DFT results

monoclinic HfO2 (space group P21/c), interstitial Ti, charge +3, spin 1/2, about C1 symmetry, nucleus: Ti with 6 O at 1.89 to 2.67 Å and 2 Hf at 2.57 to 2.69 Å, part of the defect and with the most spin by PBEsol on HSE06 geometries (remark: transition-metal guests' couplings missed their lab check; the orbital term is left out, and may be large) → ⁴⁷Ti anisotropic hyperfine coupling b (A∥ = a + 2b) 9.24 MHz
c-Si, Ti in an interstitial position (Tiᵢ), charge +2, spin 1, about C3v symmetry, nucleus: Ti with 10 Si at 2.48 to 2.81 Å, part of the defect and with the most spin by DD-PBE0 on HSE06 geometries (remark: transition-metal guests' couplings missed their lab check; the orbital term is left out, and may be large) → ⁴⁷Ti anisotropic hyperfine coupling b (A∥ = a + 2b) 2.12 MHz
wurtzite GaN (space group P63mc), interstitial Ti, charge +2, spin 1, about C3v symmetry, nucleus: Ti with 6 N at 2.12 to 2.34 Å and 6 Ga at 2.34 to 2.65 Å, part of the defect and with the most spin by r2SCAN on HSE06 geometries (remark: transition-metal guests' couplings missed their lab check; the orbital term is left out, and may be large; in a test radical the isotropic part was over 25% off the all-electron value) → ⁴⁷Ti anisotropic hyperfine coupling b (A∥ = a + 2b) 3.46 MHz
4H-SiC, vacancy–Ti complex (VC–TiSi), 4H polytype, charge +1, spin 1/2, on the hexagonal site of C and the quasi-cubic site of Si, about Cs symmetry, nucleus: Ti with 3 C at 2.00 to 2.13 Å, part of the defect and with the most spin by DD-PBE0 on HSE06 geometries (remark: transition-metal guests' couplings missed their lab check; the orbital term is left out, and may be large) → ⁴⁷Ti anisotropic hyperfine coupling b (A∥ = a + 2b) 6.58 MHz
Si₂N₂O (space group Cmc2₁), Si-site Ti (TiSi), charge -2, spin 1, about C1 symmetry, nucleus: Ti with 1 O at 1.91 Å and 3 N at 2.05 to 2.08 Å, part of the defect and with the most spin by r2SCAN on HSE06 geometries (remark: transition-metal guests' couplings missed their lab check; this charge is never the stable one; the ground state is unsure; the orbital term is left out, and may be large; in a test radical the isotropic part was over 25% off the all-electron value) → ⁴⁷Ti anisotropic hyperfine coupling b (A∥ = a + 2b) 5.07 MHz
β-Si3N4 (space group P63/m), Ti on Si's site next to interstitial H, charge 0, spin 1/2, about Cs symmetry, nucleus: Ti with 5 N at 1.91 to 2.54 Å and 1 H at 2.32 Å, part of the defect and with the most spin by r2SCAN on HSE06 geometries (remark: transition-metal guests' couplings missed their lab check; the orbital term is left out, and may be large; in a test radical the isotropic part was over 25% off the all-electron value) → ⁴⁷Ti anisotropic hyperfine coupling b (A∥ = a + 2b) 11.9 MHz
rutile TiO₂, vacant O site (VO), charge +1, spin 1/2, about Cs symmetry, nucleus: Ti with 6 O at 1.99 to 2.05 Å, with the most spin by r2SCAN on HSE06 geometries (remark: hardly checked against measurements for such a metal; the defect's images may have set the spin's place; its structure isn't quite that of the measured centre; the orbital term is left out, and may be large; in a test radical the isotropic part was over 25% off the all-electron value) → ⁴⁷Ti anisotropic hyperfine coupling b (A∥ = a + 2b) 8.48 MHz
monoclinic ZrO2 (space group P21/c), Ti on Zr's site, charge -2, spin 1, about C1 symmetry, nucleus: Ti with 7 O at 2.15 to 2.35 Å, part of the defect and with the most spin by PBEsol on HSE06 geometries (remark: transition-metal guests' couplings missed their lab check; the orbital term is left out, and may be large) → ⁴⁷Ti anisotropic hyperfine coupling b (A∥ = a + 2b) -2.85 MHz